First-principles data

At the ωB97M-V//ωB97X-D3(BJ) level, the gas-phase dissociative electron attachment e⁻ + GaMe2(CH2SiMe3) → GaMe(CH2SiMe3) + CH3⁻ (remark: not checked against measurements) shows a thermochemical threshold energy at 0 K of 3.20 eV.

At the r²SCAN+rVV10 level, the reaction Sr-O + H2O → Sr-OH + H-O of one molecule with one Sr-O bond in vitreous SrTiO₃ (at one 2.59 Å bond picked as typical, with the attacked Sr bonded to 7 O, and the leaving O to 1 Ti and 3 Sr at angles of 106°, 110° and 118° to the bond, at the transition state) (remark: a learned potential made the glass; other bonds change too; the attacked bond doesn't fully break) shows an imaginary wavenumber with the rest of the glass held still of 286 cm-1, a distance from the attacked Sr to the leaving O of 2.75 Å, a distance from the attacked Sr to the molecule's O of 2.77 Å, a distance from the molecule's O to the transferred H of 1.19 Å and a distance from the leaving O to the transferred H of 1.24 Å.

At the CCSD(T)-corrected RPA+rSE//r²SCAN+rVV10 level, acetylacetone (enol) adsorbed on α-quartz SiO2(0001) with 9.7 geminal silanols per nm² (adsorbed without dissociation, 0.70/nm²) (remark: this method missed its lab check) shows an adsorption energy (negative if bound) of -0.57 eV.

At the ωB97M-V/C-PCM//B3LYP-D4 with no outer waters level, [V(H₂O)₆]³⁺(aq) + F⁻(aq) ⇌ [VF(H₂O)₅]²⁺(aq) + H₂O (remark: the same calculation in ωB97M-V/SMD missed its lab check) shows a log10 of the binding constant at 25 °C of 31.7.

At the a mean-field microkinetic model on r²SCAN+rVV10//rev-vdW-DF2 (worse than guessing on published processes) level, thermal Ru ALD on Ru(0001) using sequential pulses of CpRu(CO)2Et, O₂ and H₂ (doses: 10 Pa for 2 s then 100 Pa for 10 s then 100 Pa for 10 s, with 5 s purges) (remark: this model missed its lab check; the model has no sink for the precursor's carbon, so any that stays limits growth; self-limited growth) shows a net Ru growth per cycle (300 °C) of 2.7 atoms/nm² and a net Ru growth per cycle (400 °C) of 2.9 atoms/nm².

According to PBEsol at r²SCAN's lattice, Ge on Ga's site next to interstitial H in wurtzite GaN [P63mc] (charge 0, Cs symmetry, local vibrational mode: the highest of 3, mainly a stretch of Ge-H) has a harmonic wavenumber of 1647 cm-1.

At the PBE0-D3(BJ)//ωB97X-D3(BJ) level, the reactant complex of the gas-phase ligand exchange IrF6 + AlCl3 → IrClF5 + AlCl2F (quartet) (remark: not checked against measurements; strong spin-orbit coupling is left out) shows an enthalpy at 298 K relative to the separated reactants of -99.3 kJ/mol.

At the r²SCAN+rVV10 level, a polar o-phase (Pca21) ZrO₂ (011) film with 6 layers of metal ions and vacuum on both sides (c-axis polarization, per 38 Å² cell: 1 extra OH⁻ on the positive side, 1 extra H⁺ on the negative side) (remark: not checked against measurements) shows a surface stress along the cell's 5.27 Å edge (positive if tensile) of -0.05 N/m, a surface stress perpendicular to the cell's 5.27 Å edge (positive if tensile) of 3.61 N/m and a magnitude of the shear surface stress along the cell's 5.27 Å edge of 0.14 N/m.

According to LAK + Boltzmann transport, face-centered cubic Ir(110) with one adsorbed O atom in each surface cell (surface area per cell: 125 Å²) (remark: the same calculation in r2SCAN missed its lab check) has a diffuseness 1 - p of electron scattering (share of drift momentum lost, 0 if specular) of 0.592, an added resistivity times thickness per surface of a thick film (averaged over current directions) of 4.20 μΩ cm nm, an added resistivity times thickness per surface of a thick film (current along [1-10]) of 3.25 μΩ cm nm, an added resistivity times thickness per surface of a thick film (current along [001]) of 5.14 μΩ cm nm, a diffuse-scattering cross-section per defect of 13.6 Å² and a rise in resistivity times thickness over the clean surface's, scaled to one defect per nm² of 0.96 μΩ cm nm.

According to HSE06 on r²SCAN geometries, O on Te's site at the perfect screw dislocation in CdTe [F-43m] (Burgers vector 1/2⟨110⟩, line along ⟨110⟩, core structure: shuffle set, in the middle of a six-membered ring, one defect per 18.5 Å of line) (remark: the same calculation in r2SCAN missed its lab check in Si) has a binding energy to the dislocation (positive if they attract, charge 0) of 0.76 eV.

At the HSE06 (relaxed in HSE06) level, a substitutional nitrogen impurity (N_O) in an amorphous oxide of Ga and Zn in the atomic ratio 1:1 (O site with Ga–O = 1.89 Å and Zn–O = 1.94, 1.97, 2.05 Å before defect formation, EF = E_CBM, chemical potentials from ½N₂ and ½O₂) (remark: a learned potential made the glass; not checked against measurements, and a related check on crystals missed; one site in one model) shows a formation energy (charge +1) of 6.17 eV, a formation energy (charge 0) of 4.75 eV and a formation energy (charge -1) of 3.10 eV.

At the optB88-vdW//rev-vdW-DF2 level, atomic O adsorbed on Mo(110) precovered with 9.1 O per nm² (1.75 nm² cell) (remark: the same calculation in rev-vdW-DF2 missed its lab check on clean surfaces; the clean surface's cell may differ in width) shows a change in adsorption energy from the clean surface (positive if weaker) of 0.54 eV.

At the DFT (r2SCAN) level, an O atom (bonded to 1 Ga and 2 Zn; to 2 Ga and 2 Zn without the defect; 3.16 Å from the defect) at an O vacancy (charge +2; the missing O was bonded to 1 In, 1 Ga and 1 Zn; nearest metals Zn at 2.1 Å, In at 2.5 Å, Ga at 3.0 Å, Ga at 3.1 Å and Ga at 3.5 Å) in a-InGaZnO₄ (cooling rate 270 K/ps) (remark: not checked against measurements; a learned potential made the glass; without the cell's charged background, about 0.2 eV higher per unit of positive charge; with the core hole its sign may differ) shows an initial-state O 1s binding-energy shift (relative to its element's mean in the defect-free film) of -0.34 eV and an initial-state O 1s binding-energy shift (relative to the same atom without the defect) of -0.27 eV.

At the DFT (r2SCAN) level, an In atom (bonded to 5 O and 1 H; to 5 O without the defect; 2.00 Å from the defect) at interstitial H (charge -1; as H on metal; nearest metals In at 1.9 Å, In at 2.0 Å, Zn at 2.5 Å, Ga at 2.7 Å and Zn at 3.1 Å) in amorphous indium gallium zinc oxide with an atomic ratio of In:Ga:Zn = 2:2:1 (remark: such values missed their lab check, which had only other elements; a learned potential made the glass; usually not the lowest form at this charge; includes a lasting rearrangement of the glass) shows a quadrupole coupling C_Q of ¹¹⁵In of -198 MHz and a field-gradient asymmetry η of 0.55.

According to r²SCAN+rVV10, the band of the Si-Si stretch of Si bonded to three C and Si (mixed with the motion of the slab's own bonds; one mode per cell) at the reacting site after the step Si-H* + SiMe3(NMe2) → Si-SiMe3* + HNMe2 on H-terminated Si₀.₅Ge₀.₅(100)-(2×1) (one H per dimer atom) (simulation cell of 1.2 nm²) (remark: one random arrangement of the alloy; the product may have lower forms) has a harmonic wavenumber of 446 cm-1 and a harmonic wavenumber with D in place of H of 433 cm-1.

At the ωB97M-V/SMD//B3LYP-D4 level, the aqueous oxidation of the Si-H bond of Si(GeH3)F2-H (a cluster model of SiGe) by HO2⁻ (3 further explicit waters, etchant at 1 mol/L, multistep oxidation) (remark: this method missed its lab check; probably too high, as this functional overestimates saddles with a long O-O bond) shows a Gibbs energy barrier at 25 °C (largest rise from the reactants or any minimum reached first) of 75.9 kJ/mol, a log10 of the Eyring rate per bond in s⁻¹ (25 °C, 1 mol/L of etchant) of -0.5 and a log10 of the second-order Eyring rate constant per bond in L mol⁻¹ s⁻¹ (25 °C, dilute limit) of 8.2.